Computed values

DFT-HSE06 run on Nb on Hf's site in a stack of monoclinic HfO2(010) between TiN(001) electrodes, 3.1 Å from the electrode's outer plane at interface 1, in the monoclinic HfO2, at a site bonded to 7 O, 9.4×10¹³ per cm² (remark: one site in one model; includes another atom's leaving its site; includes a wider rearrangement of the stack; a hybrid's energy for a metal is a doubtful reference; not checked against measurements) finished: formation energy at the electrode's Fermi level (against bcc Nb and hcp Hf) = 2.93 eV